crystal	symmetry	case	theory	remark	result
In2O3 with an amorphous structure	-	O atom (neighbours In at 2.02 Å (which has 5 O), In at 2.15 Å (6 O), In at 2.17 Å (5 O)), undefected host, quenched structure no. 2, broadening width 1 eV, energies corrected to reproduce the experimental peak in ZnO	r2SCAN with a full core hole	not checked against measurements; a learned potential made the glass	O K-edge absorption intensity at the top of peak 1 of 3 (as a cross section) 1.05 Mb; cross section at the 2nd of 3 maxima in the O K-edge NEXAFS 0.53 Mb; σ_abs at the 3rd of 3 O K-edge peaks 0.51 Mb
gaseous SeH(CF3)⁻	-	doublet, anion of: hydrido(trifluoromethyl)selenium	ωB97X-D3(BJ)	-	zero-point energy 0.494 eV; ω_min (harmonic) 71 cm^-1; maximum harmonic vibrational wavenumber 2466 cm^-1
a-Al2O3 with a surface OH coverage of 7.2 per nm²	-	reaction O-H* + RuCpEt(CO)2 → O-Ru(C5H5)(CO)2* + C2H6 (RuCpEt(CO)2 = dicarbonyl(cyclopentadienyl)(ethyl)ruthenium), lateral cell area 1.11 nm², under 10 Pa of gas	transition-state theory on optB88-vdW//r2SCAN+rVV10	r2SCAN+rVV10 missed its lab check on sticking probabilities; includes a surface proton's move; one patch of a glass that a learned potential made; the saddle may be that of another motion; the slab has a lower form; with estimated vibrations	log10 of the net turnover frequency in s⁻¹ at 150 °C, neglecting competing reactions -9.1; log10 of the net turnover frequency in s⁻¹ at 250 °C, neglecting competing reactions -7.7; log10 of the net turnover frequency in s⁻¹ at 350 °C, neglecting competing reactions -6.7; log10 of the net turnover frequency in s⁻¹ at 450 °C, neglecting competing reactions -6.0
a free-standing (10-10) film of 6 cation layers cut from wurtzite (P63mc) ZnO	-	2×1 cell, bare	r2SCAN+rVV10	the same calculation in HSE06 missed its lab check; the k-mesh can miss a band edge	ionization energy from the bulk VBM averaged over both surfaces 6.25 eV
amorphous SiO2 with 4.1 OH per nm²	-	reaction O-H* + Mo(NtBu)2(NMe2)2 → O-Mo(NtBu)2(NMe2)* + HNMe2 (Mo(NtBu)2(NMe2)2 = bis(tert-butylimido)bis(dimethylamido)molybdenum) at a full inhibitor layer of acetic acid (bound by AcOH + OH* → C2H3O2* + H2O; 3.4 per nm²), less one molecule per cell,, 1.45 nm² cell	rev-vdW-DF2//r2SCAN+rVV10	not checked against measurements; an unconfirmed saddle; one patch of a glass that a learned potential made; the slab has a lower form	transition-state energy relative to the separated reactants -0.76 eV; activation barrier relative to the adsorbed state 0.05 eV
surface reaction CH3C(CH3)O(ads) + O(ads) → CH3C(CH2)O(ads) + OH(ads) on Cu(111)	-	-	RPBE//rev-vdW-DF2	a lower minimum lies just before the saddle	E_a relative to separately adsorbed reactants 0.44 eV
clean W(110) surface	-	reaction MoOCl4 → MoOCl3* + Cl* at a full inhibitor layer of 3-hexyne (bound by hexyne → C6H9* + ½ H2; 3.4 per nm²), less one molecule per cell,, cell footprint 1.48 nm²	rev-vdW-DF2//r2SCAN+rVV10	not checked against measurements; from a constrained structure, not a true saddle	transition-state energy relative to the separated reactants -4.85 eV
MgO	Fm-3m	H_{i}-H_{i} pair, charge +1, spin 1/2, about D2h symmetry, nucleus: Mg with 6 O at 2.03 to 2.14 Å, 2.03 Å from the atom with the most spin, mean of 4 alike	r2SCAN on HSE06 geometries	this charge is never the stable one	²⁵Mg quadrupolar coupling constant C_Q -3.71 MHz; Voronoi spin population of the atom 0.005 electrons
the aqueous cleavage of the Si-O bond of SiF2-O in the ring SiF2O(SiH2O)3 (a cluster model of SiO2) by acid hydrolysis with H3O⁺	-	3 further explicit waters, etchant at 1 mol/L, associative path	PBE0-D3(BJ)/SMD//B3LYP-D4	this method missed its lab check; the change with temperature is unreliable; probably too high, as the hydronium must stay beside the bond	log₁₀(k_TST/s⁻¹) per bond (80 °C, [etchant] = 1 M) -0.9; log₁₀(k_TST/s⁻¹) per bond (160 °C, [etchant] = 1 M) -0.5
an O vacancy holding one H in amorphous In-Ga-Zn oxide (In:Ga:Zn = 2:1:2)	-	mean over sites	HSE06 + transition-state theory with r2SCAN prefactors	a learned potential made the glass; not checked against measurements; in r2SCAN it would probably ionise first at some sites	lg(k/s⁻¹) at 100 °C of the lowest-barrier reaction turning metal-bound H into hydroxyl, q = +1 -2.8; lg(k/s⁻¹) at 250 °C of the lowest-barrier reaction turning metal-bound H into hydroxyl, q = +1 1.7; lg(k/s⁻¹) at 400 °C of the lowest-barrier reaction turning metal-bound H into hydroxyl, q = +1 4.3
rutile MgF2	-	Ge_{Mg}, growth conditions chosen to minimise the dopant's formation energy, chemical potentials of 0 eV (Ge) and -4.7 eV (Mg) referenced to the elements	r2SCAN with HSE06 band edges	an unsure finite-size correction; not checked against measurements	energy of formation for net charge +2 with the electron chemical potential at the VBM -7.10 eV
C	Fd-3m	Si on C's site next to a vacancy of C, in its lowest form at each charge	DD-r2SCAN	-	relaxation volume of the defect with charge -1, electron chemical potential at the VBM 3.0 Å3; relaxation volume (charge state -1, electron reservoir at the CBM) 2.2 Å3; biaxial strain coefficient of the defect formation energy ((001) plane, tensile positive), lowest value over all orientations, charge state -1, Fermi energy at the valence-band edge -203 meV/%; largest (most positive) strain derivative of the formation energy among defect orientations, (001) biaxial tension, charge state -1, Fermi level at the valence band maximum -137 meV/%; strain derivative of the defect formation energy for uniaxial stress along [110] (tensile strain positive), charge state -1, E_F at the VBM, minimum over defect orientations -270 meV/%; maximum strain derivative of the defect formation energy over orientations, uniaxial tension along [110], charge state -1, Fermi level at the VBM 83 meV/%
reaction H3PO4 + SiH3(NHSiH3) → SiH3(NH2) + P(O)(OH)2(OSiH3) in aqueous solution	-	pure water as a continuum only, non-dissociated solutes at 1 mol/L	r2SCAN-D4/SMD//B3LYP-D4	checked against only a few measurements	Δ_rG(25 °C) -27.1 kJ mol⁻¹
F-43m 3C-SiC with B impurities filling 6.25% of the C sites (N_B = 3.0×10²¹ cm⁻³)	-	periodic dopants in the neutral charge state, lattice vectors of the r2SCAN-relaxed undoped host, spin-orbit effects omitted	r²SCAN	not checked against measurements; the Fermi level is uncertain	depth of the Fermi level below the VBM 0.195 eV; E_CBM − E_F 1.601 eV
Ni(iPr-amd)2 adsorbed on Ni-terminated δ-Ni2Si(100) (axes b < a < c)	-	iPr-amd: N,N'-diisopropylacetamidinate	rev-vdW-DF2	this method missed its lab check	chemisorption or physisorption energy (negative if bound) -3.20 eV; reaction energy to form it from solid nickel and gaseous CH4, NH3 and H2 11.79 eV
C-type Sc2O3	-	N_{O}-Vac_{Sc} pair, charge +2, C1 symmetry, local vibrational mode: the 3rd highest of 3	r²SCAN	-	fraction of the mode's kinetic energy on one O atom 1.27 Å from the defect N atom 0.42; fraction of the mode's kinetic energy on one O atom 1.26 Å from the defect N atom 0.40; fractional contribution of the defect's nitrogen atom to the kinetic energy of the mode 0.17